Simulation summary

Formula, Space group, System, Functional, Remark, Result
tetragonal NiMn2Zr3, P4/mmm, -, r2SCAN + spin-orbit coupling, -, magnetocrystalline anisotropy energy per unit volume 0.20 MJ/m³; magnetic anisotropy energy (MAE) 0.067 meV per magnetic atom
Nb2PdPt, Cmmm, -, DFT (r2SCAN), -, principal EFG component Vzz at the Pt site -9.69 ×10²¹ V/m²; (Vxx − Vyy)/Vzz at the Pt site 0.33
Y6FeGe2, P-62m, -, r2SCAN + spin-orbit coupling, -, magnetocrystalline anisotropy energy per unit volume -0.099 MJ/m³; magnetic anisotropy energy (MAE) -0.14 meV per magnetic atom
AcNpPO2, Cmcm, -, DFT (r2SCAN), -, (Vxx − Vyy)/Vzz at the P site 0.37; principal EFG component Vzz at the O site -0.47 ×10²¹ V/m²; (Vxx − Vyy)/Vzz at the O site 0.37
RbNaAlF6, P312, -, hybrid DFT (HSE06), -, highest F on-site moment magnitude within atom-centered spheres 0.18 Bohr magnetons
rhombohedral Fe7Mn2Hf3, R-3m, -, r2SCAN + spin-orbit coupling, -, orbital contribution to the Mn magnetic moment with spins oriented along the a axis -0.003 Bohr magnetons
orthorhombic Pa2CrPbO8, Cmmm, -, r2SCAN shifted to the HSE06 gap, -, refractive index at a wavelength of 589 nm 1.77
orthorhombic AuSr2F6, Cmce, -, DFT (r2SCAN), -, principal EFG component Vzz at the Au site 2.07 ×10²¹ V/m²; (Vxx − Vyy)/Vzz at the Au site 0.58
cubic titanium orthosilicate (TiSiO4), F-43m, "silicon self-interstitial, at the chemical potential limit most favorable to the defect", r2SCAN with HSE06 band edges, further charges may be stable, defect formation energy at the valence band maximum (q = +1) 0.20 eV
trigonal Pt2ThKSb2, P-3m1, -, r2SCAN+rVV10, -, principal EFG component Vzz at the Th site -3.91 ×10²¹ V/m²; (Vxx − Vyy)/Vzz at the Th site 0.00
I-42d ZnSnP2(110) on F-43m SiGe(110), -, -, r2SCAN+rVV10, not checked against measurements, valence band discontinuity ΔEv (positive if higher in ZnSnP2) -0.52 eV; conduction band discontinuity ΔEc (positive if higher in ZnSnP2) 0.08 eV
tetragonal AuRu2Ti3, P4/mmm, 197Au Mössbauer parameters, DFT (r2SCAN), -, quadrupole splitting (QS) at the Au site -0.27 mm/s; principal EFG component Vzz at the Au site -2.56 ×10²¹ V/m²; (Vxx − Vyy)/Vzz at the Au site 0.00